DFT results

crystal; space group; system; theory; remark; result; observed
Ca4CoCuAg2N2; I4/mmm, #139; -; BEEF-vdW; -; "average DOS within approximately ±0.2 eV of the Fermi level 0.460 states/eV per atom; DOS spin polarization near EF -28.64 %; maximum spin magnetic moment on a single atom 1.452 Bohr magnetons"; -
ZrSn2S2Se4; P3m1, #156; -1.2% uniaxial strain along [0001]; HSEsol; -; calculated E_gap 1.2 eV; -
VAg2; Cmcm, #63; -; DFT-LDA; not the ground state; net magnetization 0.0 μ_B/atom; -
Li2CaPbBr6; R3, #146; -; LC-ωPBE+SOC; -; bulk modulus B0 22 GPa; -
Ti2TaCu3; P2/m, #10; on the lattice of Ti2TaAl3; GGA-PBEsol; -; "average DOS within approximately ±0.2 eV of the Fermi level 1.169 states/eV per atom; ħω_p (directional average) 5.228 eV; bulk resistivity × MFP, directional mean 7.333 10⁻¹⁶ Ω m²"; -
TaNbN2; Pmm2; -; r²SCAN; -; formation energy from the elements -1.3 eV/atom; -
ordered Mg0.75Hg0.25S0.5Se0.5; Pmm2, #25; -; HSEsol+SOC; -; V/N 25 Å3/atom; -
MgSiO3; R3c; at 6 GPa; GGA-PBEsol; -; "lowest zone-centre optic mode frequency (negative when imaginary) 274.6 cm^-1; lattice thermal conductivity at 300 K, averaged over x, y and z 23.93 W/mK; lattice thermal conductivity perpendicular to the c axis at 300 K 24.29 W/mK; lattice contribution to the c-axis thermal conductivity at 300 K 23.21 W/mK; mean κ_lat of the monoisotopic crystal at T = 300 K 24.37 W/mK"; MgSiO3 (enstatite, Pbca) at ambient pressure: thermal conductivity = 4.47 W/(m K) (293 K), thermal conductivity = 4.5 W/(m K) (298 K, average of literature measurements, mostly 20-35 C)